| Crystal | Space group | Case | Functional | Result |
|---|---|---|---|---|
| SrV2O6 | Pnma | Sr 3d core level, reference: strontium, in space group 225 | DFT-r2SCAN | E_B referred to the valence-band maximum (VBM) 130.68 eV; chemical shift of the core level -3.52 eV; initial-state contribution to the binding energy shift -5.29 eV; core-hole screening contribution to the binding energy shift 1.77 eV |
| orthorhombic MgSiN2 | Pna21 | N 1s core level | DFT-HSE06 | E_B referred to the valence-band maximum (VBM) 394.17 eV |
| LaY3O6 | Ia-3 | Y 3d5/2 level | DFT-HSE06 | E_B referred to the valence-band maximum (VBM) 153.06 eV |
| SrLaAsSe | R3m | As 3d5/2 level | DFT-HSE06 | E_B referred to the valence-band maximum (VBM) 38.34 eV |